Simulation summary

Compound  System  Method  Remark  G(product complex) − G(separated reactants) at 25 °C [kJ/mol]
In–As bond cleavage in InCl2(H2O)-AsH2 (a cluster model of InAs) by H3PO4 in aqueous solution  3 added explicit waters, c(etchant) = 1 mol/L, via initial addition of the new group to the metal  LC-ωPBE-D3(BJ)/SMD//B3LYP-D4  this method missed its lab check; includes the metal's uptake of water; the metal may hold too few waters  14.3
aqueous cleavage of the Sc-N bond of Sc(OH)2(H2O)-NHSc(OH)2(H2O) (a cluster model of ScN) by H2O2 (keeping its O-O bond)  3 added explicit waters, c(etchant) = 1 mol/L, via initial addition of the new group to the metal  PBE0-D3(BJ)/SMD//B3LYP-D4  this method missed its lab check; includes the metal's uptake of water; the metal may hold too few waters; forms with a further bridge, which can be much lower, were left out  -107.3
the aqueous cleavage of the Si-N bond of Si(NH2)3-NH2 (a cluster model of silicon nitride) by two HF  3 further explicit waters, etchant at 1 mol/L, its parts already together, associative path  r2SCAN-D4/SMD//B3LYP-D4  this method missed its lab check  -128.1
wet-etch step in which acid hydrolysis with H3O⁺(aq) breaks the Si-O bond of SiF3-OB(OH)2 (model cluster for borosilicate glass)  microsolvated by 3 extra waters, 1 mol/L etchant, associative route  ωB97M-V/SMD//B3LYP-D4  this method missed its lab check; probably too high, as the hydronium must stay beside the bond  39.4
the aqueous cleavage of the Si-C bond of SiF3-CH3 (a cluster model of a low-k organosilicate) by water  2 further explicit waters, in pure water, associative path  DLPNO-CCSD(T)/CBS//B3LYP-D4 plus ωB97M-V/SMD solvation  this method missed its lab check  -61.3
aqueous cleavage of the Si-O bond of Si(OH)2-O in the ring Si(OH)2O(SiH2O)3 (a cluster model of SiO2) by HF  microsolvated by 3 extra waters, 1 mol/L etchant, associative route  r2SCAN-D4/SMD//B3LYP-D4  this method missed its lab check  6.5
Si–Cl bond-breaking reaction of SiCl3-Cl with water in the aqueous phase  associative pathway in pure water, 3 extra explicit H2O  ωB97M-V/SMD//B3LYP-D4  this method missed its lab check  -29.8
aqueous cleavage of the Sn-O bond of Sn(OH)3-OZn(OH)(H2O)2 (a cluster model of an oxide of In, Ga, Zn or Sn, such as IGZO or ITO) by H2O2 (keeping its O-O bond)  3 added explicit waters, c(etchant) = 1 mol/L, via initial addition of the new group to the metal  PBE0-D3(BJ)/SMD//B3LYP-D4  this method missed its lab check; includes the metal's uptake of water; the metal may hold too few waters; forms with a further bridge, which can be much lower, were left out  -56.5